Simulation summary

compound & space group & case & functional & remark & ionisation energy [eV] \\
\hline
Sb2S6O21 & P-1, no. 2 & (012)-oriented surface, outermost layer O (out of SbSO), subsurface SO (out of SO4), 2 O, Sb (out of SbO), a half layer of O, O (out of SbO), SO, S, 3 O (out of SO4), O, 3 O, O, S2O6, SbS (out of SbSO) and SbSO, from the bulk band edges & hybrid DFT (HSE06) & - & 9.39 \\
DyNiBi & F-43m, no. 216 & (111)-oriented surface, outermost layer Dy, subsurface Ni, from the bulk band edges & hybrid DFT (HSE06) & 4f levels left out & 3.14 \\
SnO(SO4) & C2/c, no. 15 & (100)-oriented surface, outermost layer O, subsurface O and SnOS, from the bulk band edges & hybrid DFT (HSE06) & - & 9.69 \\
Ag2PdF4 & I4/mmm, no. 139 & (213)-oriented surface, outermost layer F (out of AgF2), subsurface AgF (out of AgF2) and Pd, from the bulk band edges & hybrid DFT (HSE06) & - & 7.65 \\
rhombohedral BS & - & (0001)-oriented surface, outermost layer S, subsurface B, from the bulk band edges & r²SCAN+rVV10 & - & 5.24 \\
BaGe7P12 & R-3, no. 148 & (11-20)-oriented surface, outermost layer Ge, subsurface P, from the bulk band edges & hybrid DFT (HSE06) & - & 5.07 \\
Re3S4Br & P21/c, no. 14 & (001)-oriented surface, outermost layer Br, subsurface S, ReS2 and 2 Re, from the bulk band edges & hybrid DFT (HSE06) & - & 7.24 \\
Ruddlesden-Popper Sr3Fe2O6 & - & (101)-oriented surface, outermost layer FeO, subsurface O, from the bulk band edges & r²SCAN+U & - & 4.74 \\
12R-Cs2NaCrF6 & - & (0001)-oriented surface, outermost layer a half layer of Na, subsurface Cs, from the bulk band edges & hybrid DFT (HSE06) & - & 5.75 \\
CaFeO2Cl & C2/m, no. 12 & (20-1)-oriented surface, outermost layer OCl, subsurface Fe, from the bulk band edges & r²SCAN+U & - & 6.34 \\
SnV4S8 & F-43m, no. 216 & (110)-oriented surface, outermost layer S (out of VS), subsurface a half layer of S, V (out of VS), SnV2S4, VS, 2 S, VS and SnV2S4, from the bulk band edges & hybrid DFT (HSE06) & - & 6.04 \\
In2CrTiF8 & P-1 & (1-11) surface, ending in half a plane of In2F2 over F, F, F, CrTi, F, F, F and In2F2, from the bulk band edges & hybrid DFT (HSE06) & - & 5.12 \\
ordered ZnTe0.125Se0.875 & F-43m, no. 216 & (110)-oriented surface, outermost layer Zn4Se4, subsurface Zn4TeSe3, from the bulk band edges & hybrid DFT (HSE06) & - & 6.07 \\
alpha-Mg2P2O7 & - & (110)-oriented surface, outermost layer O, subsurface 3 O, from the bulk band edges & hybrid DFT (HSE06) & - & 8.35 \\
Li2ZrF6 & P-31m & (0001) surface, ending in half a plane of Li over 3 F, from the bulk band edges & DFT (r2SCAN) & - & 8.36 \\
Ag2GaAlS4 & I-4, no. 82 & (101)-oriented surface, outermost layer S, subsurface Al, from the bulk band edges & DFT (r2SCAN) & - & 6.31 \\
BaCo2V2O8 & I41/acd, no. 142 & (101)-oriented surface, outermost layer O (out of CoO2), subsurface CoO (out of CoO2) and O, from the bulk band edges & hybrid DFT (HSE06) & - & 6.82 \\
Lu4Zr3O12 & P1, no. 1 & (1-32)-oriented surface, outermost layer O, subsurface Lu4Zr3O11, from the bulk band edges & hybrid DFT (HSE06) & - & 6.70 \\
SrTi2O5 & C2, no. 5 & (100)-oriented surface, outermost layer O, subsurface Sr, from the bulk band edges & DFT (r2SCAN) & - & 6.69 \\
Tb4N2Se3 & C2/m, no. 12 & (001)-oriented surface, outermost layer a half layer of Se, subsurface Tb, from the bulk band edges & DFT (r2SCAN) & 4f levels left out & 5.46 \\
Y3VO6 & R-3 & (11-20) surface, ending in O over Y and O, from the bulk band edges & r²SCAN+U & - & 3.47 \\
MgHgS2 & P-4m2 & (001) surface, ending in half a plane of Hg over S, from the bulk band edges & DFT (r2SCAN) & - & 6.19 \\
Be2Sn2AsP3 & C2, no. 5 & (001)-oriented surface, outermost layer a half layer of As, subsurface Sn, from the bulk band edges & DFT (r2SCAN) & - & 4.84 \\
Sr4SnO6 & R-3c, no. 167 & (10-11)-oriented surface, outermost layer Sr, subsurface O, from the bulk band edges & DFT (r2SCAN) & - & 4.73 \\
Ba2CaB6O12 & R-3c, no. 167 & (0001)-oriented surface, outermost layer Ba, subsurface B3O6, from the bulk band edges & hybrid DFT (HSE06) & - & 6.58 \\
cubic double perovskite Sr2AlTaO6 & - & (111)-oriented surface, outermost layer a half layer of Al, subsurface SrO3, from the bulk band edges & hybrid DFT (HSE06) & - & 5.36 \\
ZnSnSbP & Cc, no. 9 & (010)-oriented surface, outermost layer Zn, subsurface P, from the bulk band edges & r²SCAN+rVV10 & - & 4.89 \\
ordered Cd0.5Zn0.5O & Pna21, no. 33 & (100)-oriented surface, outermost layer CdZnO, subsurface O, from the bulk band edges & DFT (r2SCAN) & - & 5.83 \\
arsenopyrite-type RhP2 & P21/c, no. 14 & (100)-oriented surface, outermost layer P, subsurface Rh, from the bulk band edges & DFT (r2SCAN) & - & 5.28 \\
MgBe2N2 & P-3m1, no. 164 & (10-12)-oriented surface, outermost layer a half layer of Mg, subsurface Be, from the bulk band edges & DFT (r2SCAN) & - & 3.59 \\
MgCdSn2P4 & I-4, no. 82 & (001)-oriented surface, outermost layer a half layer of CdSn, subsurface 2 P, from the bulk band edges & hybrid DFT (HSE06) & - & 4.80 \\
Ba4Ir3TaO12 & R-3m, no. 166 & (01-12)-oriented surface, outermost layer Ba, subsurface O, from the bulk band edges & hybrid DFT (HSE06) & - & 3.66 \\